Calculated properties

[DD-PBE0 on HSE06 geometries] diamond cubic silicon, Cu on a lattice site, charge 0, spin 1/2, about Cs symmetry, nucleus: Si with 4 Si at 2.35 to 2.36 Å, 3.86 Å from the atom with the most spin, mean of 2 alike (remark: not the lowest state that a search found; not HSE06's ground state; may be spin-contaminated; sensitive to the k-mesh; the isotropic part lacks core polarization): A_iso(²⁹Si) = -12.2 MHz, A_dip(²⁹Si) (A∥ = A_iso + 2A_dip) = -4.04 MHz